First-principles data

Formula	System	Functional	Remark	Bader charge on Ge at the site of attack [e]	QTAIM charge of the leaving Ge atom [e]
a-GeSe	reaction Ge-Ge + H2S → Ge-SH + H-Ge of one molecule with one Ge-Ge bond, at one 2.6 Å bond picked for a low transition state, with the attacked Ge bonded to 2 Se and 1 Ge, and the leaving Ge to 2 Se and 2 Ge at angles of 103°, 110° and 127° to the bond, before the molecule comes	r2SCAN+rVV10	a learned potential made the glass	0.57	0.53